Cu on the Sc site at the coincidence interface between Al$_{3}$Sc(111) and Ta-terminated TaN(0001) in the WC structure, solute in place of Sc, 1.4 Å away from the interface plane, areal density one solute per 0.87 nm², 1:4 cell matching, rotation angle 0°, TaN in-plane strains of -1.6% and -1.6% / r²SCAN (remark: not checked against measurements; an idealized interface, with no sites tried inside the TaN) / segregation energy from a substitutional site in bulk Al3Sc (negative if bound) -0.62 eV